## HfTi4N5 (I4/m), (0 0 1) surface, slab: large
r2SCAN meta-GGA results
E_ads of CO (r2SCAN): -0.768 eV

## Ti4GeSi7 (P-1)
r2SCAN meta-GGA results
G-modulus: 111 GPa
modulus of elasticity in tension: 259 GPa

## HfSnO4 (P2/c), ion: Cu, by: interstitial, directions: 1
HSE06 (on a learned potential's structures, which DFT didn't relax again where its forces were small, with any size correction from that potential's own relaxations, and in HSE06's lattice) results
lowest barrier to long-range interstitial Cu migration with the HSE06 hybrid functional: 0.378 eV

## HfMoSi (Pnma), (0 0 1) surface
r2SCAN meta-GGA results
surface energy: 2.59 J m⁻²

## Cu2MnSiTe4 (I-42m)
r2SCAN meta-GGA results
remark: with most of the surface rearranged
elongation ratio of the Wulff shape: 1
equilibrium crystal shape (ECS) flatness: 1.22
weighted surface energy of the Wulff shape: 0.37 J m⁻²
5 nm particle formation energy: -0.145 eV per atom

## SrRhSb (P2_1/c)
r2SCAN meta-GGA results
average volume per atom: 26.1 Å^3/atom

## LiRh3 (Imm2)
r2SCAN meta-GGA results
formation energy: -0.14 eV per atom

## Ag2CdGeTeSe3 (Cm), (010) surface
RPBE results
remark: on (010), next to Cd and Se
RPBE energy barrier for dissociative chemisorption of H2(g): 1.20 eV
H2 dissociation TS energy (RPBE): 1.20 eV